First-principles data

According to r2SCAN ΔSCF on r2SCAN+rVV10 geometries, a surface Cu atom (bonded to 9 Cu, and to B and Cl of the adsorbate; 0.1 Å above the adsorbate-free surface's top heavy atom) beside the adsorbed product of the step BCl3 → BCl2* + Cl* on pristine Cu(111) (at a coverage of 1.14/nm²) (remark: its lab check passed, but had no case like this; the product may have lower forms) has a Cu 2p3/2 core-level binding energy (CLBE, Fermi-level reference, aligned to one measured peak) of 932.69 eV, a Cu 2p3/2 relative binding energy (substrate line set to zero) of -0.11 eV, a Cu 2p3/2 CLS in the initial-state approximation, relative to the substrate peak of -0.14 eV and a Cu 2p3/2 XPS shift due to final-state effects, measured from the substrate's own peak of 0.03 eV.
According to r2SCAN, F on O's site next to Y on Hf's site in monoclinic HfO2 (P21/c) (charge 0, on the O site with 3 Hf at 2.04 to 2.14 Å) has a Q_O (Bader, single atom at r = 2.2 Å from the defect centre) of -1.36 e, an average partial charge from Bader analysis of 2 oxygen atoms 2.3 Å away from the defect center of -1.31 e, a Q_O (Bader, single atom at r = 2.7 Å from the defect centre) of -1.37 e, a Q_Hf (Bader, single atom at r = 2.8 Å from the defect centre) of 2.65 e, a Q_O (Bader, single atom at r = 2.9 Å from the defect centre) of -1.36 e and a Q_Hf (Bader, single atom at r = 3.1 Å from the defect centre) of 2.65 e.
At the r2SCAN+rVV10 on rescaled PBEsol geometries level, a kink in a close-packed, triangular-microfaceted step of type B bounding the (111) terrace of Pt (Fm-3m, #225) (calculated on vicinal (13 15 7) with 8.0 Å wide terraces and a kink–kink distance of 9.7 Å, no reconstruction) (remark: this method missed its lab check; not converged with the slab's thickness or the k-mesh) shows an energy cost of forming a single kink of 310 meV, an estimated mean separation of thermally excited kinks (25 °C, independent-kink approximation) of 24000 nm, an estimated mean separation of thermally excited kinks (200 °C, independent-kink approximation) of 270 nm and an estimated mean separation of thermally excited kinks (400 °C, independent-kink approximation) of 29 nm.
At the ωB97M-V/SMD//B3LYP-D4 level, aqueous Si-Ge oxidation by CH3CO3H (SiGe cluster model: Si(OH)2F-GeH3) (1 M etchant, +3 explicit H2O, multi-step oxidation) (remark: this method missed its lab check) shows an electronic energy ΔE of the prereaction complex referenced to the free reactants of -43.6 kJ mol⁻¹, an electronic energy of the first transition state (Si–O bond formation with hydrogen transfer) with respect to the isolated reactants of -5.7 kJ mol⁻¹, an electronic energy of the intermediate adduct with respect to the isolated reactants of -22.7 kJ mol⁻¹, a ZPE-uncorrected electronic energy of TS2 relative to separated reactants, Ge-O forming, Si-Ge and O-O breaking plus H transfer of 1.9 kJ mol⁻¹ and an Eel(product complex) − Eel(separated reactants) of -529.5 kJ mol⁻¹.